We ran r2SCAN+rVV10 on a slab model of the monoclinic Hf$_{0.5}$Zr$_{0.5}$O$_{2}$ (001) surface (P21/c, free-standing, 6 cation layers) (Hf and Zr in alternate planes, 2×1 cell, bare, doped with 1 Y for Hf and 1 interstitial H per 53 Å² cell, dopants in the middle layers) (remark: not checked against measurements; its sign can depend on which middle layer the dopants took) and found that its doping-induced shift in the vacuum-level offset (high-E$_{vac}$ side minus low-E$_{vac}$ side, as assigned before doping) is -0.29 eV.